DFT results

Crystal, Symmetry, Functional, Reflectivity at 450 nm [%], Reflectivity at 550 nm [%], Reflectivity at 633 nm [%], Reflectivity at 650 nm [%]
InRh5S8, "F-43m, #216", r2SCAN, 41, 39, 46, 46
TiPdPtCu, "I-4m2, #119", r2SCAN, 53, 57, 56, 56
Ca2Zn3Ga4Ge, P-4m2, r2SCAN, 60, 58, 60, 58
LaYRh, P21/c, r2SCAN, 41, 47, 55, 55
La3Pt3Al8, "C2/m, #12", r2SCAN, 55, 55, 57, 57
Nb4GaGeC2, "P-6m2, #187", r2SCAN, 51, 47, 49, 50
Y3Rh4, R-3, r2SCAN, 43, 50, 52, 53
Au2Zn2Sb, I4/mmm, r2SCAN, 66, 68, 69, 68
In2SnSiP4, "Fmm2, #42", r2SCAN, 40, 37, 40, 41
Sc2MgAg2, "P4/mbm, #127", r2SCAN, 55, 58, 60, 60
La2Pt3Si5, "Ibam, #72", r2SCAN, 46, 47, 47, 47
Nb3PdAg, "I4mm, #107", r2SCAN, 58, 58, 60, 60
Ca4Ni3In16, "P4/mmm, #123", r2SCAN, 70, 70, 72, 72
YMg2Ga4, C2/c, r2SCAN, 59, 56, 56, 56
CaPtZn, "P-62m, #189", r2SCAN, 46, 67, 64, 63
YZr5, P-62m, r2SCAN, 62, 61, 62, 61